crystal & space group & system & functional & remark & result & expt. \\
\hline
Ti$_{4}$AlCN$_{2}$ & #187 & - & RPA@r2SCAN & - & E$_{form}$ -1.19 eV/atom & - \\
hcp Cu & - & - & DFT (r2SCAN) & - & density ρ 9.181 g/cm^3; average nearest-neighbor distance 2.533 angstrom; lattice parameter a 2.534 angstrom; c lattice constant 4.135 angstrom; shortest distance between copper and a neighbouring atom 2.533 angstrom & Cu (fc cubic, Fm-3m): density 8.96 g/cm³ (293 K) \\
In$_{2}$PbZrO$_{6}$ & #146 & - & QSGW & - & calculated smallest direct gap 4.994 eV; median photon energy hν for optical transitions 9.134 eV & - \\
Ni$_{5}$GeSi & #123 & - & PBEsol+DMFT & - & max. long-lived d moment (PM state) 0.047 μB; highest instantaneous on-site magnetic moment of the d electrons 0.993 μB; mass enhancement m*/m 1.290 & - \\
Ta$_{7}$Pt$_{6}$ & #166 & uniaxial [11-20] strain of -1.5% & DFT (r2SCAN) & - & volume 16.6 Å³ per atom & - \\
Sc$_{4}$GaC$_{2}$Pb & #187 & - & PET-OMAD-S (machine-learned potential) & - & incompressibility 81 GPa & - \\
La$_{4}$FeAg$_{2}$ & #12 & at p = 6 GPa & PET-MAD-S 1.6 (machine-learned potential) & - & volume 24.0 Å³ per atom & - \\
LaMnP2 & R-3m & on the lattice of LaTiP2 & hybrid DFT (HSE06) & - & near-Fermi-level density of states (DOS, window half-width ≈ 0.2 eV) 0.444 states/eV per atom; spin polarization near E$_{F}$ 73.27 %; largest atomic spin magnetic moment 4.084 μB & - \\
NiAs-type CrS & #194 & keeping the NbS lattice & PET-OMat-S (machine-learned potential) & - & elastic stiffness constant C$_{44}$ 22.37 GPa; Voigt-Reuss-Hill Poisson ratio ν$_{VRH}$ -0.325; polycrystalline P-wave velocity 3.645 km s⁻¹; transverse elastic wave velocity in the polycrystal 2.876 km s⁻¹; elastic Debye temperature θ$_{D}$ 363.9 K & - \\
ZrV$_{2}$N & #65 & - & DFT-PBEsol & - & near-Fermi-level density of states (DOS, window half-width ≈ 0.2 eV) 1.048 states/eV per atom; Fermi velocity averaged over the Fermi surface 2.111 10⁵ m/s & - \\
Sc$_{5}$SbBi$_{4}$ & #87 & - & MACE-MPA-0 (machine-learned potential) & without LO-TO splitting & highest optical phonon frequency at Γ 190 cm^-1 & - \\
SrHg$_{4}$Ge$_{3}$ & #123 & - & r2SCAN+D3(BJ) & - & E$_{form}$ -0.10 eV/atom & - \\
2H-MoS$_{2}$ & - & at p = 2 GPa & DFT (r2SCAN) & doubtful: it includes the strain energy of another functional's geometry & enthalpy difference with respect to the octahedral 1T structure -293.5 meV/atom & - \\
GdSn & #221 & - & DFT-PBEsol & - & near-Fermi-level density of states (DOS, window half-width ≈ 0.2 eV) 1.425 states/eV per atom; Fermi velocity averaged over the Fermi surface 3.577 10⁵ m/s; spin polarization near E$_{F}$ 13.30 %; largest atomic spin magnetic moment 7.106 μB & - \\
Cs$_{2}$AuRhF$_{6}$ & #225 & - & PET-MAD-S 1.6 (machine-learned potential) & - & E$_{form}$ -2.09 eV/atom & - \\
CuAuInAlTe$_{4}$ & #82 & -1.6% (110) biaxial strain & hybrid DFT (HSE06) & - & calculated smallest direct gap 0.743 eV; strain energy E$_{s}$ 4.541 meV/atom; average of the two in-plane principal stresses (tension taken as positive) -1.514 GPa & - \\